Calculated properties

Formula	Functional	C–C distance at the transition state (breaking bond) [Å]	Modulus of the imaginary harmonic frequency of the transition structure on a rigid slab [cm-1]	net QTAIM charge on the adsorbate in the transition state [e]	Zero-point energy contribution to the forward activation barrier [eV]
CH<sub>2</sub>C(C)O* → CH<sub>2</sub>CO* + C* on Ru(10-15)	rev-vdW-DF2	2.34	266	-1.04	-0.09